{"formula": "diamond cubic silicon", "sg": "#227", "case": "complex formed by a substitutional C dopant and a substitutional S dopant (C_Si–S_Si), charge state 0, C_3v symmetry", "xc": "HSE06 at r²SCAN's lattice", "average distance between the defect C and its 3 neighbouring Si atoms in a supercell of 64 lattice sites sampled at a single k-point [angstrom]": 1.867, "average distance between the defect S and its 3 neighbouring Si atoms in a supercell of 64 lattice sites sampled at a single k-point [angstrom]": 2.305}